reaction Ni(dmap)2* → Ni(CH3N(CH3)CH2C(CH3)O)(dmap)* + H* on Al/Ni-terminated NiAl(110) precovered with 1.2 dmap per nm², 1.64 nm² cell, dmap: 1-dimethylamino-2-propoxide | rev-vdW-DF2 (remark: this method missed its lab check on clean surfaces' barriers; the layer has a lower arrangement that the search missed; the search may have missed a lower arrangement of the layer) | activation barrier from the adsorbed reactant: 1.43 eV
the reaction MoH2Cp2* → MoH2(Cp)* + (Cp)* on Mo(321) precovered with 10.8 H per nm², 1.67 nm² cell | r2SCAN+rVV10//rev-vdW-DF2 (remark: the same calculation in rev-vdW-DF2 missed its lab check on clean surfaces' barriers; an adsorbate's ring lies on the surface, and has nearly left its metal) | activation barrier from the adsorbed reactant: 0.03 eV